Within r2SCAN+rVV10//rev-vdW-DF2, the reaction Rh(CH3C(O)CHC(CH2)O)(cod)* → Rh(cod)* + CH3C(O)CHC(CH2)O* on Rh(100) (cod: 1,5-cyclooctadiene) (remark: this method puts whole depositions too far uphill; a bond is so stretched that an adsorbate may be little more than its pieces) is found to have a reaction energy at infinite separation of the adsorbed species of -0.43 eV. Within optB88-vdW on rev-vdW-DF2 geometries, an ordered monolayer of the thiol C8H18S (R-SH → RS* + ½ H2, R = octyl) on bare (111)-oriented nickel surface (4.81 molecules per nm², 1 per cell) (remark: not checked against measurements) is found to have an energy change per molecule on reaction of the gas with the uncoated surface (negative if energy is released) of -2.46 eV. Within r2SCAN+rVV10, a shorted capacitor of polar (Pca21) ZrO2 (001) between O-ended RuO2(100) electrodes (8 cation planes thick, rutile RuO2 strained to fit the film, abrupt single-domain model, polarization counted from cubic fluorite, polarized from bottom to top, with one O moved from the film's outermost layer into the electrode at the top interface, one per 80 Å², neutral cell, planes counted from the interface that the polarization points away from) (remark: not checked against measurements; an electrode reconstructed; the film's middle turned into the tetragonal phase) is found to have a ΔE_band relative to E_F at cation plane no. 7 (defective − defect-free) of -0.17 eV and a ΔE_band relative to E_F at cation plane no. 8 (defective − defect-free) of -0.13 eV. Within PBEsol ΔSCF on HSE06 geometries, an O atom (bonded to 4 Hf at 2.08 to 2.29 Å; 2.5 Å from the defect's centre; 2.5 Å into the monoclinic HfO2 from the interface) at an O vacancy (charge 0; 3.4 Å into the monoclinic HfO2 from the interface) in a stack of monoclinic HfO2(001) on amorphous SiO2 (remark: atoms' shifts narrowly missed their lab check; one small model of the interface) is found to have a XPS binding-energy shift of O 1s from the same atom's defect-free value of 0.08 eV, an O 1s core-level shift in the initial-state approximation, with respect to the same atom in the absence of the defect of 0.18 eV and a core-hole screening contribution to the O 1s shift with respect to the same atom in the absence of the defect of -0.10 eV. Ni(CO)2 adsorbed on Si-terminated NiSi2(111) precovered with 15.6 Ni per nm² (1.15 nm² cell) was studied in r2SCAN+rVV10//rev-vdW-DF2 (remark: the same calculation in rev-vdW-DF2 missed its lab check on clean surfaces), where its formation energy ΔE_f with respect to solid nickel and gaseous CH₄, H₂O and H₂ equals 2.78 eV and its shift in adsorption energy vs. the clean surface (positive if weaker) equals -0.74 eV. Within r2SCAN+rVV10, the etch step *RuF3 + *F → RuF4(g) (the Ru is an adatom, and takes F from the terrace) on RuAl(110) bearing 1.0 F per nm² on the terrace (1.00 nm² cell) (remark: not checked against measurements; its electronic state is in doubt; r2SCAN+rVV10's magnetism here may be an artefact) is found to have a ΔE to the adsorbed final state, prior to desorption of 1.07 eV. gaseous Ru(CO)2(PMe3) (name: dicarbonyl(trimethylphosphine)ruthenium) was studied in G0W0@ωB97X-D3(BJ)//ωB97X-D3(BJ) (remark: not checked against measurements), where its ionization energy of occupied level 1, counted from the highest, degenerate levels grouped equals 6.2 eV, its ionization energy of occupied level 2, counted from the highest, degenerate levels grouped equals 7.4 eV, its ionization energy of occupied level 3, counted from the highest, degenerate levels grouped equals 7.7 eV, its ionization energy of occupied level 4, counted from the highest, degenerate levels grouped equals 8.7 eV, its ionization energy of occupied level 5, counted from the highest, degenerate levels grouped equals 10.1 eV and its ionization energy of occupied level 6, counted from the highest, degenerate levels grouped equals 12.5 eV. Within r2SCAN + transition-state theory with a kT/h prefactor, an undercoordinated As with two Ga neighbours and one As neighbour near the Al₂O₃/GaAs(001) interface with an As-terminated GaAs (1.2 Å into the GaAs from interface 1, the upper As-terminated (001) face of GaAs against Al2O3, total charge -1, reaction: As-H + H in a bond of the channel → bare As + H2) (remark: one path at one site in one model; the bonds that change differ from those named; not checked against measurements) is found to have a decadic logarithm of the forward rate constant in 1/s, corrected for zero-point energy, at 125 °C of -3.8, a decadic logarithm of the forward rate constant in 1/s, corrected for zero-point energy, at 400 °C of 3.3, a log10 of the reverse-reaction rate per second with zero-point vibrational energy correction, 125 °C of -2.5 and a log10 of the reverse-reaction rate per second with zero-point vibrational energy correction, 400 °C of 4.0. Within LAK on r2SCAN geometries, Ge-doped AlAs (F-43m, 6.25% of As sites substituted, 1.4×10²¹ cm⁻³) (periodic array of neutral dopants, at the undoped r2SCAN lattice, no spin-orbit coupling) (remark: not checked against measurements) is found to have a valence-band shift ΔE_v relative to the undoped crystal, aligned at the host cores of 0.302 eV, a retained spectral weight at the valence band maximum (VBM) of 81 %, a Ge share of the VB edge of 19 %, a CBM shift upon doping, with host-core alignment of 0.081 eV, a Bloch spectral weight of the CB edge of 99 % and a germanium character of the conduction band edge of 2.2 %. the gas-phase dissociation NiMe2(cod) → NiMe2 + cod (cod: 1,5-cyclooctadiene) was studied in PBE0-D3(BJ)//ωB97X-D3(BJ) (remark: not checked against measurements; a ground state's spin is unsure), where its bond strength (BDE, 0 K) equals 1.43 eV. the elementary step SiH₄* → SiH₃* + H* on NbSi₂(101̄2) (Si termination) with CH₃O pre-adsorbed at 7.8 per nm² (1.53 nm² cell) was studied in rev-vdW-DF2 (remark: not checked against measurements; the surface itself rearranges; an adsorbed state may be short-lived; it may split as it lands; the layer rearranges into a higher form than its reference, and a lower one may exist), where its reaction energy at infinite separation of the adsorbed species equals 0.11 eV. Rh migration by the vacancy mechanism in NbN in P-6m2 (on Nb's site, paired with a vacancy of Nb) was studied in DFT-r2SCAN (remark: not checked against measurements), where its solute–vacancy binding enthalpy at 0 K (positive when the pair is bound) equals 0.92 eV.